Simulation summary

Within RPBE//rev-vdW-DF2, the reaction Ru(cod)(CO)3* → Ru(cod)(CO)2* + CO* on Ru(0001) precovered with 7.5 CO per nm² (1.59 nm² cell, cod: 1,5-cyclooctadiene) (remark: the clean surface's value is doubtful; the top lies below the separated reactants or products) is found to have a ΔΔE_TS (covered − clean, each vs. gas phase) of 2.15 eV.

Within r²SCAN+rVV10//rev-vdW-DF2, the dissociation step *RhCl(PF3)2 → *RhCl(PF3) + *PF3 on B/Rh(111) with 23.5 B atoms per nm² already on the surface (periodic surface cell of 1.57 square nanometres) (remark: the same calculation in rev-vdW-DF2 missed its lab check on clean surfaces' barriers; the layer has a lower arrangement that the search missed; the barrier may be far too high, as the path may not begin at the reactant's lowest pose; the surface itself rearranges; the search may have missed a lower arrangement of the layer; the slab's lower magnetic state isn't used; the clean surface's value is doubtful) is found to have a ΔΔE_TS (covered − clean, each vs. gas phase) of 0.60 eV.

Within optB88-vdW//rev-vdW-DF2, the transfer of one hydrogen atom from CH3OH* to the surface, leaving CH3O*, on Mo(110) initially covered with 2.3 EtCp groups/nm² (periodic surface cell of 1.75 square nanometres) (remark: the same calculation in rev-vdW-DF2 missed its lab check on clean surfaces' barriers; it binds differently on the clean surface; the clean surface's cell may differ in width) is found to have a ΔΔE_TS (covered − clean, each vs. gas phase) of 0.46 eV.

Within r²SCAN+rVV10//rev-vdW-DF2, the reaction Ir(MeCp)(cod)* + O* → Ir(cyclo[C(CH2)CHCHCHCH])(cod)* + OH* on Ir(111) precovered with 7.4 O per nm² (1.61 nm² cell, cod: 1,5-cyclooctadiene) (remark: the same calculation in rev-vdW-DF2 missed its lab check on clean surfaces' barriers; the barrier may be too high, as the path starts above the reactants' lowest state; it binds differently on the clean surface; the clean surface's cell may differ in width) is found to have a ΔΔE_TS (covered − clean, each vs. gas phase) of 0.95 eV.